At the r2SCAN with a full core hole level, an O atom (neighbours Ga at 1.87 Å (which has 4 O), Zn at 1.89 Å (4 O), Zn at 2.02 Å (4 O)) in amorphous Ga-Zn-O with Ga:Zn = 1:2 (quenched sample #4, defects: none, rearranged to lower energy, broadening: 1 eV, energy calibration: measured ZnO peak) (remark: such values missed their lab check; a learned potential made the glass) shows an O K-edge XANES onset energy at σ = 0.25 Mb of 531.94 eV, an O K-edge XAS intensity-weighted average energy (IWAE, 528–548 eV) of 538.40 eV, an energy of the 1st of 3 peaks in the oxygen K-edge X-ray absorption spectrum of 534.2 eV, an O K-edge photoabsorption peak location (no. 2 of 3) of 540.0 eV and an oxygen K-edge NEXAFS peak position (3rd peak out of 3) of 543.8 eV. At the LAK with a full core hole on r2SCAN geometries level, an O atom (neighbours In at 2.14 Å (which has 5 O), In at 2.20 Å (6 O), In at 2.26 Å (6 O), In at 2.27 Å (5 O); 3.6 Å from the defect) at an O vacancy (charge +2; the missing O was bonded to 3 In; nearest metals In at 2.3 Å, In at 2.4 Å, In at 2.8 Å, In at 3.6 Å and In at 3.6 Å) in amorphous In-Ga-Zn oxide (In:Ga:Zn = 4:1:1) (1 eV broadening, energy scale calibrated to ZnO's measured peak) (remark: such values missed their lab check; a learned potential made the glass; includes a lasting rearrangement of the glass) shows an O K-edge XANES onset energy at σ = 0.25 Mb of 531.23 eV, an O K-edge XAS intensity-weighted average energy (IWAE, 528–548 eV) of 537.87 eV, an energy of the 1st of 2 peaks in the oxygen K-edge X-ray absorption spectrum of 532.9 eV and an O K-edge photoabsorption peak location (no. 2 of 2) of 537.9 eV. At the r2SCAN with a full core hole level, a random O atom in amorphous InGaZnO_x (In/Ga/Zn molar ratio 1/1/4) (pristine) (remark: such values missed their lab check; a learned potential made the glass) shows a site-averaged oxygen K-edge X-ray absorption onset for the 3 atoms bound to 2 indium and 2 zinc (taken at 0.25 Mb after 1 eV broadening and calibration to the experimental peak of ZnO) of 531.67 eV, a ⟨E_onset⟩ of the O K edge (mean of 3 sites coordinated to 1 In + 2 Ga + 1 Zn, σ_abs = 0.25 Mb, broadening 1 eV, aligned to exp. ZnO peak) of 532.46 eV, a ⟨E_onset⟩ of the O K edge (mean of 6 sites coordinated to 1 In + 1 Ga + 1 Zn, σ_abs = 0.25 Mb, broadening 1 eV, aligned to exp. ZnO peak) of 531.92 eV and a ⟨E_onset⟩ of the O K edge (mean of 4 sites coordinated to 1 In + 1 Ga + 2 Zn, σ_abs = 0.25 Mb, broadening 1 eV, aligned to exp. ZnO peak) of 532.13 eV. According to r2SCAN with a full core hole, an O atom (neighbours Ga at 1.86 Å (which has 4 O), Ga at 1.92 Å (5 O), Ga at 1.98 Å (6 O)) in amorphous Ga2O3 (melt-quench model no. 8, without defects, 1 eV smearing, energy calibration from the experimental ZnO peak position) (remark: such values missed their lab check; a learned potential made the glass) has an O K-edge XANES onset energy at σ = 0.25 Mb of 532.31 eV, an O K-edge XAS intensity-weighted average energy (IWAE, 528–548 eV) of 539.03 eV, an energy of the 1st of 2 peaks in the oxygen K-edge X-ray absorption spectrum of 534.1 eV and an O K-edge photoabsorption peak location (no. 2 of 2) of 540.3 eV. According to r2SCAN with a full core hole, an O atom (neighbours Ga at 1.91 Å (which has 4 O), Ga at 1.97 Å (5 O), In at 2.11 Å (5 O)) in amorphous In-Ga-O with In:Ga = 1:1 (melt-quench model no. 7, without defects, 1 eV smearing, energy calibration from the experimental ZnO peak position) (remark: such values missed their lab check; a learned potential made the glass) has an O K-edge XANES onset energy at σ = 0.25 Mb of 531.91 eV, an O K-edge XAS intensity-weighted average energy (IWAE, 528–548 eV) of 538.70 eV, an energy of the 1st of 4 peaks in the oxygen K-edge X-ray absorption spectrum of 533.4 eV, an O K-edge photoabsorption peak location (no. 2 of 4) of 538.8 eV, an oxygen K-edge NEXAFS peak position (3rd peak out of 4) of 540.8 eV and a photon energy of the 4th of 4 absorption maxima at the oxygen K edge of 544.5 eV. According to LAK with a full core hole on r2SCAN geometries, an O atom (of a hydroxyl; neighbours Zn at 1.92 Å (which has 4 O), Zn at 2.03 Å (5 O), Zn at 2.15 Å (4 O); H at 0.973 Å; 0.97 Å from the defect) at interstitial H (charge +1; as a hydroxyl; nearest metals Zn at 2.4 Å, Zn at 2.5 Å, Zn at 2.7 Å, Zn at 2.8 Å and Ga at 3.1 Å) in amorphous InGaZnO_x (In/Ga/Zn molar ratio 3/1/2) (spectral broadening 1 eV, measured ZnO peak used as the energy calibration standard) (remark: such values missed their lab check; a learned potential made the glass) has an O K-edge XANES onset energy at σ = 0.25 Mb of 534.17 eV, an O K-edge XAS intensity-weighted average energy (IWAE, 528–548 eV) of 539.31 eV, an energy of the 1st of 2 peaks in the oxygen K-edge X-ray absorption spectrum of 536.9 eV and an O K-edge photoabsorption peak location (no. 2 of 2) of 541.0 eV. According to r2SCAN with half a core hole, an O atom (neighbours Ga at 1.83 Å (which has 4 O), Ga at 1.92 Å (5 O), In at 2.40 Å (6 O)) in amorphous InGaZnO_x (In/Ga/Zn molar ratio 2/3/1) (melt-quench model no. 4, without defects, 1 eV smearing, energy calibration from the experimental ZnO peak position) (remark: such values missed their lab check; a learned potential made the glass) has an O K-edge XANES onset energy at σ = 0.25 Mb of 532.01 eV, an O K-edge XAS intensity-weighted average energy (IWAE, 528–548 eV) of 538.90 eV, an energy of the 1st of 4 peaks in the oxygen K-edge X-ray absorption spectrum of 534.3 eV, an O K-edge photoabsorption peak location (no. 2 of 4) of 537.5 eV, an oxygen K-edge NEXAFS peak position (3rd peak out of 4) of 540.4 eV and a photon energy of the 4th of 4 absorption maxima at the oxygen K edge of 546.4 eV. At the r2SCAN with a full core hole level, an O atom (neighbours Ga at 1.84 Å (which has 5 O), Ga at 1.88 Å (5 O), In at 2.04 Å (5 O)) in amorphous In-Ga oxide (In:Ga = 1:2) (defect-free, quenched sample 1, 1 eV broadening, energy scale calibrated to ZnO's measured peak) (remark: such values missed their lab check; a learned potential made the glass) shows an O K-edge XANES onset energy at σ = 0.25 Mb of 532.05 eV, an O K-edge XAS intensity-weighted average energy (IWAE, 528–548 eV) of 539.23 eV, an energy of the 1st of 3 peaks in the oxygen K-edge X-ray absorption spectrum of 534.1 eV, an O K-edge photoabsorption peak location (no. 2 of 3) of 538.8 eV and an oxygen K-edge NEXAFS peak position (3rd peak out of 3) of 547.0 eV. At the r2SCAN with half a core hole level, an O atom (neighbours In at 2.07 Å (which has 5 O), In at 2.08 Å (5 O), In at 2.08 Å (6 O)) in amorphous In-Zn-O with In:Zn = 5:1 (melt-quench model no. 6, without defects, 1 eV smearing, energy calibration from the experimental ZnO peak position) (remark: such values missed their lab check; a learned potential made the glass) shows an O K-edge XANES onset energy at σ = 0.25 Mb of 531.22 eV, an O K-edge XAS intensity-weighted average energy (IWAE, 528–548 eV) of 538.72 eV, an energy of the 1st of 4 peaks in the oxygen K-edge X-ray absorption spectrum of 533.2 eV, an O K-edge photoabsorption peak location (no. 2 of 4) of 537.4 eV, an oxygen K-edge NEXAFS peak position (3rd peak out of 4) of 539.7 eV and a photon energy of the 4th of 4 absorption maxima at the oxygen K edge of 546.8 eV. At the r2SCAN with half a core hole level, an O atom (neighbours Zn at 1.97 Å (which has 4 O), Zn at 2.02 Å (4 O), Zn at 2.02 Å (4 O), In at 2.14 Å (5 O)) in amorphous In-Zn oxide (In:Zn = 1:5) (defect-free, quenched sample 4, 1 eV broadening, energy scale calibrated to ZnO's measured peak) (remark: such values missed their lab check; a learned potential made the glass) shows an O K-edge XANES onset energy at σ = 0.25 Mb of 531.38 eV, an O K-edge XAS intensity-weighted average energy (IWAE, 528–548 eV) of 538.75 eV, an energy of the 1st of 3 peaks in the oxygen K-edge X-ray absorption spectrum of 533.7 eV, an O K-edge photoabsorption peak location (no. 2 of 3) of 538.0 eV and an oxygen K-edge NEXAFS peak position (3rd peak out of 3) of 541.4 eV. At the LAK with a full core hole on r2SCAN geometries level, an O atom (neighbours Ga at 1.81 Å (which has 4 O), Zn at 1.93 Å (4 O), Zn at 1.93 Å (4 O)) in amorphous InGaZnO4 of low density (5.53 g/cm³) (defect-free, quenched sample 8, 1 eV broadening, energy scale calibrated to ZnO's measured peak) (remark: such values missed their lab check; a learned potential made the glass) shows an O K-edge XANES onset energy at σ = 0.25 Mb of 532.11 eV, an O K-edge XAS intensity-weighted average energy (IWAE, 528–548 eV) of 538.39 eV, an energy of the 1st of 2 peaks in the oxygen K-edge X-ray absorption spectrum of 535.6 eV and an O K-edge photoabsorption peak location (no. 2 of 2) of 537.3 eV. According to LAK with a full core hole on r2SCAN geometries, an O atom (neighbours Zn at 1.96 Å (which has 4 O), Zn at 2.00 Å (4 O), In at 2.14 Å (5 O), In at 2.35 Å (6 O)) in amorphous In-Ga-Zn oxide (In:Ga:Zn = 5:1:6) (defect-free, quenched sample 5, 1 eV broadening, energy scale calibrated to ZnO's measured peak) (remark: such values missed their lab check; a learned potential made the glass) has an O K-edge XANES onset energy at σ = 0.25 Mb of 531.80 eV, an O K-edge XAS intensity-weighted average energy (IWAE, 528–548 eV) of 538.10 eV, an energy of the 1st of 2 peaks in the oxygen K-edge X-ray absorption spectrum of 534.6 eV and an O K-edge photoabsorption peak location (no. 2 of 2) of 537.4 eV. At the LAK with a full core hole on r2SCAN geometries level, an O atom (neighbours Ga at 1.92 Å (which has 4 O), Ga at 1.94 Å (4 O), Ga at 2.02 Å (4 O), Zn at 2.05 Å (4 O); 3.96 Å from the defect) at an O vacancy (charge +2; the missing O was bonded to 2 Ga and 1 Zn; nearest metals Ga at 2.0 Å, Ga at 2.1 Å, Zn at 2.5 Å, Ga at 3.3 Å and Ga at 3.4 Å) in amorphous Ga-Zn-O with Ga:Zn = 1:1 (spectral broadening 1 eV, measured ZnO peak used as the energy calibration standard) (remark: such values missed their lab check; a learned potential made the glass) shows an O K-edge XANES onset energy at σ = 0.25 Mb of 533.08 eV, an O K-edge XAS intensity-weighted average energy (IWAE, 528–548 eV) of 538.75 eV and an oxygen K-shell absorption peak energy Ep (only peak) of 535.3 eV. According to r2SCAN with a full core hole, an O atom (of a hydroxyl; neighbours Zn at 1.96 Å (which has 4 O), In at 2.03 Å (4 O); H at 0.993 Å; 0.99 Å from the defect) at interstitial H (charge +1; as a hydroxyl; nearest metals Zn at 2.5 Å, Ga at 2.7 Å, In at 2.8 Å, Zn at 3.0 Å and Zn at 3.1 Å) in amorphous In-Ga-Zn oxide (In:Ga:Zn = 1:3:6) (1 eV broadening, energy scale calibrated to ZnO's measured peak) (remark: such values missed their lab check; a learned potential made the glass) has an O K-edge XANES onset energy at σ = 0.25 Mb of 533.03 eV, an O K-edge XAS intensity-weighted average energy (IWAE, 528–548 eV) of 539.74 eV, an energy of the 1st of 2 peaks in the oxygen K-edge X-ray absorption spectrum of 538.8 eV and an O K-edge photoabsorption peak location (no. 2 of 2) of 544.6 eV. According to r2SCAN with a full core hole, an O atom (neighbours Ga at 1.93 Å (which has 4 O), In at 2.08 Å (5 O), In at 2.23 Å (6 O); 1.95 Å from the defect) at an O vacancy (charge +2; the missing O was bonded to 3 In and 1 Zn; nearest metals In at 2.1 Å, In at 2.4 Å, In at 2.7 Å, Zn at 2.8 Å and Zn at 3.4 Å) in amorphous InGaZnO_x (In/Ga/Zn molar ratio 2/1/3) (spectral broadening 1 eV, measured ZnO peak used as the energy calibration standard) (remark: such values missed their lab check; a learned potential made the glass; includes a lasting rearrangement of the glass) has an O K-edge XANES onset energy at σ = 0.25 Mb of 531.18 eV, an O K-edge XAS intensity-weighted average energy (IWAE, 528–548 eV) of 538.45 eV, an energy of the 1st of 4 peaks in the oxygen K-edge X-ray absorption spectrum of 533.1 eV, an O K-edge photoabsorption peak location (no. 2 of 4) of 538.4 eV, an oxygen K-edge NEXAFS peak position (3rd peak out of 4) of 542.8 eV and a photon energy of the 4th of 4 absorption maxima at the oxygen K edge of 545.8 eV. At the r2SCAN with a full core hole level, an O atom (neighbours Ga at 1.80 Å (which has 4 O), Ga at 1.85 Å (4 O), Zn at 2.00 Å (4 O); 3.36 Å from the defect) at an O vacancy (charge +2; the missing O was bonded to 2 Ga and 1 Zn; nearest metals Zn at 2.6 Å, Ga at 2.9 Å, Ga at 3.0 Å, Ga at 3.1 Å and Ga at 3.2 Å) in amorphous Ga-Zn oxide (Ga:Zn = 2:1) (1 eV broadening, energy scale calibrated to ZnO's measured peak) (remark: such values missed their lab check; a learned potential made the glass) shows an O K-edge XANES onset energy at σ = 0.25 Mb of 532.62 eV, an O K-edge XAS intensity-weighted average energy (IWAE, 528–548 eV) of 538.91 eV, an energy of the 1st of 2 peaks in the oxygen K-edge X-ray absorption spectrum of 535.6 eV and an O K-edge photoabsorption peak location (no. 2 of 2) of 539.3 eV. At the LAK with a full core hole on r2SCAN geometries level, an O atom (neighbours Ga at 1.88 Å (which has 4 O), Zn at 2.01 Å (4 O), Zn at 2.06 Å (4 O), Zn at 2.17 Å (4 O)) in amorphous Ga-Zn-O with Ga:Zn = 1:5 (melt-quench model no. 1, without defects, 1 eV smearing, energy calibration from the experimental ZnO peak position) (remark: such values missed their lab check; a learned potential made the glass) shows an O K-edge XANES onset energy at σ = 0.25 Mb of 532.22 eV, an O K-edge XAS intensity-weighted average energy (IWAE, 528–548 eV) of 538.39 eV, an energy of the 1st of 2 peaks in the oxygen K-edge X-ray absorption spectrum of 534.2 eV and an O K-edge photoabsorption peak location (no. 2 of 2) of 537.4 eV. At the LAK with a full core hole on r2SCAN geometries level, an O atom (neighbours Zn at 1.89 Å (which has 4 O), In at 2.06 Å (4 O), In at 2.30 Å (6 O), Zn at 2.43 Å (5 O)) in amorphous In-Zn oxide (In:Zn = 1:3) (defect-free, quenched sample 7, 1 eV broadening, energy scale calibrated to ZnO's measured peak) (remark: such values missed their lab check; a learned potential made the glass) shows an O K-edge XANES onset energy at σ = 0.25 Mb of 530.79 eV, an O K-edge XAS intensity-weighted average energy (IWAE, 528–548 eV) of 538.17 eV, an energy of the 1st of 4 peaks in the oxygen K-edge X-ray absorption spectrum of 533.3 eV, an O K-edge photoabsorption peak location (no. 2 of 4) of 536.6 eV, an oxygen K-edge NEXAFS peak position (3rd peak out of 4) of 540.9 eV and a photon energy of the 4th of 4 absorption maxima at the oxygen K edge of 543.3 eV. According to r2SCAN with a full core hole, an O atom (neighbours Ga at 1.82 Å (which has 4 O), Ga at 1.87 Å (5 O), Ga at 2.01 Å (5 O)) in amorphous In-Ga oxide (In:Ga = 1:5) (defect-free, quenched sample 2, 1 eV broadening, energy scale calibrated to ZnO's measured peak) (remark: such values missed their lab check; a learned potential made the glass) has an O K-edge XANES onset energy at σ = 0.25 Mb of 532.79 eV, an O K-edge XAS intensity-weighted average energy (IWAE, 528–548 eV) of 538.98 eV, an energy of the 1st of 3 peaks in the oxygen K-edge X-ray absorption spectrum of 534.7 eV, an O K-edge photoabsorption peak location (no. 2 of 3) of 539.5 eV and an oxygen K-edge NEXAFS peak position (3rd peak out of 3) of 544.4 eV. At the r2SCAN with half a core hole level, an O atom (neighbours Ga at 1.82 Å (which has 4 O), In at 2.04 Å (5 O), In at 2.19 Å (6 O)) in amorphous In-Ga-O with In:Ga = 2:1 (melt-quench model no. 4, without defects, 1 eV smearing, energy calibration from the experimental ZnO peak position) (remark: such values missed their lab check; a learned potential made the glass) shows an O K-edge XANES onset energy at σ = 0.25 Mb of 531.82 eV, an O K-edge XAS intensity-weighted average energy (IWAE, 528–548 eV) of 538.85 eV, an energy of the 1st of 4 peaks in the oxygen K-edge X-ray absorption spectrum of 533.9 eV, an O K-edge photoabsorption peak location (no. 2 of 4) of 537.6 eV, an oxygen K-edge NEXAFS peak position (3rd peak out of 4) of 540.6 eV and a photon energy of the 4th of 4 absorption maxima at the oxygen K edge of 544.4 eV. According to r2SCAN with a full core hole, the mean spectrum of 8 random O atoms in amorphous In-Zn-O with In:Zn = 2:1 (melt-quench model no. 5, without defects, 1 eV smearing, energy calibration from the experimental ZnO peak position) (remark: such values missed their lab check; a learned potential made the glass) has an O K-edge XANES onset energy at σ = 0.25 Mb of 531.41 eV, an O K-edge XAS intensity-weighted average energy (IWAE, 528–548 eV) of 538.22 eV and an oxygen K-shell absorption peak energy Ep (only peak) of 533.4 eV. At the r2SCAN with a full core hole level, an O atom (neighbours Ga at 1.94 Å (which has 5 O), Ga at 2.08 Å (6 O), In at 2.14 Å (6 O), In at 2.29 Å (6 O)) in amorphous In-Ga-Zn oxide (In:Ga:Zn = 3:2:1) (defect-free, quenched sample 5, 1 eV broadening, energy scale calibrated to ZnO's measured peak) (remark: such values missed their lab check; a learned potential made the glass) shows an O K-edge XANES onset energy at σ = 0.25 Mb of 532.55 eV, an O K-edge XAS intensity-weighted average energy (IWAE, 528–548 eV) of 538.53 eV, an energy of the 1st of 3 peaks in the oxygen K-edge X-ray absorption spectrum of 534.6 eV, an O K-edge photoabsorption peak location (no. 2 of 3) of 537.5 eV and an oxygen K-edge NEXAFS peak position (3rd peak out of 3) of 538.9 eV. At the r2SCAN with a full core hole level, an O atom (neighbours Ga at 1.98 Å (which has 5 O), Zn at 2.00 Å (4 O), In at 2.10 Å (5 O), Zn at 2.13 Å (5 O)) in amorphous InGaZnO_x (In/Ga/Zn molar ratio 2/1/2) (melt-quench model no. 6, without defects, 1 eV smearing, energy calibration from the experimental ZnO peak position) (remark: such values missed their lab check; a learned potential made the glass) shows an O K-edge XANES onset energy at σ = 0.25 Mb of 531.77 eV, an O K-edge XAS intensity-weighted average energy (IWAE, 528–548 eV) of 538.66 eV, an energy of the 1st of 3 peaks in the oxygen K-edge X-ray absorption spectrum of 535.0 eV, an O K-edge photoabsorption peak location (no. 2 of 3) of 540.3 eV and an oxygen K-edge NEXAFS peak position (3rd peak out of 3) of 546.3 eV. At the r2SCAN with half a core hole level, an O atom (neighbours Zn at 1.96 Å (which has 4 O), In at 2.13 Å (6 O), In at 2.13 Å (6 O), In at 2.18 Å (6 O)) in amorphous InGaZnO_x (In/Ga/Zn molar ratio 3/1/1) (melt-quench model no. 6, without defects, 1 eV smearing, energy calibration from the experimental ZnO peak position) (remark: such values missed their lab check; a learned potential made the glass) shows an O K-edge XANES onset energy at σ = 0.25 Mb of 531.84 eV, an O K-edge XAS intensity-weighted average energy (IWAE, 528–548 eV) of 538.83 eV, an energy of the 1st of 2 peaks in the oxygen K-edge X-ray absorption spectrum of 533.7 eV and an O K-edge photoabsorption peak location (no. 2 of 2) of 539.6 eV. At the r2SCAN with a full core hole level, an O atom (neighbours Ga at 1.86 Å (which has 4 O), Zn at 1.97 Å (4 O), In at 2.15 Å (5 O), Zn at 2.31 Å (5 O)) in amorphous InGaZnO_x (In/Ga/Zn molar ratio 1/1/2) (melt-quench model no. 5, without defects, 1 eV smearing, energy calibration from the experimental ZnO peak position) (remark: such values missed their lab check; a learned potential made the glass) shows an O K-edge XANES onset energy at σ = 0.25 Mb of 532.23 eV, an O K-edge XAS intensity-weighted average energy (IWAE, 528–548 eV) of 538.57 eV, an energy of the 1st of 2 peaks in the oxygen K-edge X-ray absorption spectrum of 534.3 eV and an O K-edge photoabsorption peak location (no. 2 of 2) of 537.2 eV. At the r2SCAN with half a core hole level, an O atom (neighbours Ga at 1.82 Å (which has 4 O), Ga at 2.06 Å (5 O), Zn at 2.06 Å (4 O), In at 2.25 Å (6 O)) in amorphous In-Ga-Zn oxide (In:Ga:Zn = 2:2:1) (defect-free, quenched sample 7, 1 eV broadening, energy scale calibrated to ZnO's measured peak) (remark: such values missed their lab check; a learned potential made the glass) shows an O K-edge XANES onset energy at σ = 0.25 Mb of 532.40 eV, an O K-edge XAS intensity-weighted average energy (IWAE, 528–548 eV) of 539.28 eV, an energy of the 1st of 4 peaks in the oxygen K-edge X-ray absorption spectrum of 534.8 eV, an O K-edge photoabsorption peak location (no. 2 of 4) of 539.2 eV, an oxygen K-edge NEXAFS peak position (3rd peak out of 4) of 541.6 eV and a photon energy of the 4th of 4 absorption maxima at the oxygen K edge of 545.2 eV.